crystal, symmetry, system, method, remark, E_form [eV]
1T-NiTe2, P-3m1, "neutral Te vacancy, 27-atom cell, Te-rich", PET-OMat-S (machine-learned potential), doubtful: it includes the strain energy of another functional's geometry, 0.9
alpha-NaFeO2-type KBiS2, -, "neutral bismuth-on-sulfur antisite (Bi_S), vs. pure elements, 28 atoms/cell", MACE-MPA-0 (machine-learned potential), -, 2.3
Pb2SnTiO6, P4mm, "neutral tin-on-lead antisite (Sn_Pb) (12-fold site), vs. pure elements, 30 atoms/cell", revTPSS, doubtful: it includes the strain energy of another functional's geometry, 0.3
ScAl3O6, R3, "neutral Sc vacancy, 40-atom cell, from the pure elements", SevenNet-0 (machine-learned potential), -, 11.9
Bi2Te3, R-3m, "neutral bismuth vacancy defect (Vac_Bi), +1% biaxial (0001) strain, 35-atom supercell, Bi-rich conditions", PBE+D3(BJ), doubtful, 2.4
Mo4Se5S3, P1, "neutral selenium-on-molybdenum antisite (Se_Mo) (site 4 of 4), vs. pure elements, 24 atoms/cell", r2SCAN+D3(BJ), -, 5.9
MgCdTe2, P3m1, "neutral magnesium vacancy defect (Vac_Mg), vs. pure elements, 36 atoms/cell", PBEsol, -, 3.7
Nb2CSn MAX phase, P6_3/mmc, "neutral niobium vacancy defect (Vac_Nb), vs. pure elements, 32 atoms/cell", PET-OMAD-S (machine-learned potential), -, 2.7